DFT results

Formula  Space group  System  Theory  Remark  Work function Φ [eV]  lab value
iron diarsenide (FeAs2)  -  (100) surface slab, about 10 Å thick, with bismuth in place of the outermost arsenic  r²SCAN  doubtful  4.24  -
Sr4PdPb  Pmn21, #31  (100) face, 5.3 Å thin film  r²SCAN  -  2.24  -
thallium bismuth ditelluride (TlBiTe2)  R-3m, #166  (11-20) face, 11.2 Å thin film  GGA-PBEsol  doubtful  4.30  -
CdSiCS  P3m1  (11-20) surface, 5.0 Å film  GGA-PBEsol  -  4.51  -
Co2Cu  P2/m  (001) surface, 18.2 Å film  GGA-PBEsol  -  5.02  -
ordered TaAs0.5P0.5  Imm2, #44  (010) face, 5.1 Å thin film  GGA-PBE  -  4.51  -
ordered NiGe0.5Si0.5  P21, #4  (100) face, 4.6 Å thin film  GGA-PBEsol  -  4.65  -
YPtZn  I4mm  (110) surface, 7.5 Å film  GGA-PBEsol  -  3.63  -
GeSi2C2Sn  P3m1, #156  (11-20) face, 7.0 Å thin film  GGA-PBE  -  4.68  -
GeSb2Se4  R3m, #160  two-dimensional crystal, 2-layer-thick film  r²SCAN  doubtful  4.53  -
EuTe  Fm-3m  (001) surface, 9.6 Å film  GGA-PBEsol  -  3.04  EuTe (Fm-3m): work function = 3.6 eV
CoFe  -  (010) surface slab, roughly 12 Å in thickness, corresponding to a {110} face of the cubic parent  LDA  -  4.92  -